| Crystal | Space group | System | Functional | Result |
|---|---|---|---|---|
| Zr2TiRuN4 | P21/m | neutral Ti-on-Zr antisite (site 1 of 2), 32-atom cell | HSE06 | DOS near EF (about ±0.4 eV) 0.181 states/eV per atom |
| K3PtH5 | P4/mbm | Li substituting for Pt, 1 in 4 | r2SCAN | a-axis length 7.338 Å; cell parameter along the c axis 5.820 Å; avg. dopant–NN distance (4 neighbors) 1.770 Å; relative variation of the volume per atom 1.479 % |